Na₂MnSnSe₄ (space group I-4) was studied in HSE12, where its highest spin moment of any atom equals 4.455 μ_B.
AuCu₂Zn (space group P4/mmm) was studied in HISS, where its bulk modulus B equals 127 GPa.